BaTm2NiO5 (Immm) by r2SCAN+U => mean on site force constant (Ba) 94 N/m, mean on site force constant (Tm) 248 N/m, mean on site force constant (Ni) 271 N/m, mean on site force constant (O) 165 N/m